{"formula": "2D α-In2Se3-like GaInSe2Te with the bottom-to-top atomic sequence Se-Ga-Te-In-Se", "case": "a polar AbBaC stacking with its lattice relaxed independently, compared with the polar form whose tetrahedral metal is at the bottom", "xc": "DFT (LDA)", "remark": "not checked against measurements; rough, as the gap is nearly or fully closed; the gap closes away from the polar form, so it's sensitive to the k-mesh", "energy relative to the polar form [meV per 5-atom cell]": 0.75}